First-principles data

Task: estimate the r²SCAN+rVV10 result for one Cl2 molecule in a-SiO2 with OH:Si = 1:6 (Si36O75H6 cell) (remark: not checked against measurements; the glass is a bond-switching model).
Answer: median over 5 cells of the minimum solution energy (relative to the free gas, negative if bound) -0.57 eV and median solution energy over 5 cells with zero-point correction (most favourable site in each, relative to the free gas, negative if bound) -0.54 eV

Task: estimate the PBE0-D3(BJ) on r²SCAN+rVV10 geometries result for one He atom in amorphous phase of GeSe2 (remark: not checked against measurements; a learned potential made the glass).
Answer: median over 5 cells of the minimum solution energy (relative to the free gas, negative if bound) -0.03 eV

Task: estimate the PBE0-D3(BJ) on r²SCAN+rVV10 geometries result for one He atom in amorphous phase of WO3 (remark: not checked against measurements; a learned potential made the glass; its cells are open ones, with large voids; in some cells counted from a lower form of the glass).
Answer: median over 3 cells of the minimum solution energy (relative to the free gas, negative if bound) -0.04 eV

Task: estimate the r²SCAN on r²SCAN+rVV10 geometries result for one triplet O2 molecule in amorphous phase of Sc2O3 (remark: not checked against measurements; a learned potential made the glass; the search can miss sites where the gas takes an electron or reacts; in some cells the gas is partly an ion, which semilocal DFT favours, or some of the gas's spin passes to the glass).
Answer: median over 5 cells of the minimum solution energy (relative to the free gas, negative if bound) 1.67 eV

Q: What does PBE0-D3(BJ) on r²SCAN+rVV10 geometries give for one N2 molecule in amorphous Si40O70 cell representing SiOₓ at x = 1.75 (remark: not checked against measurements; the glass is a bond-switching model)?
A: The median over 5 cells of the minimum solution energy (relative to the free gas, negative if bound) is -0.30 eV.

Task: estimate the PBE0-D3(BJ) on r²SCAN+rVV10 geometries result for one NO molecule in amorphous phase of TiSi2O6 (remark: not checked against measurements; a learned potential made the glass; the search can miss sites where the gas takes an electron or reacts; in some cells counted from a lower form of the glass).
Answer: median over 5 cells of the minimum solution energy (relative to the free gas, negative if bound) -0.30 eV

Q: What does r²SCAN on r²SCAN+rVV10 geometries give for one He atom in amorphous phase of Y2Si2O7 (remark: not checked against measurements; a learned potential made the glass)?
A: The median over 5 cells of the minimum solution energy (relative to the free gas, negative if bound) is 0.10 eV.

Q: What does rev-vdW-DF2 on r²SCAN+rVV10 geometries give for one H2O molecule in amorphous phase of GeSe (remark: not checked against measurements; a learned potential made the glass)?
A: The median over 5 cells of the minimum solution energy (relative to the free gas, negative if bound) is -0.46 eV.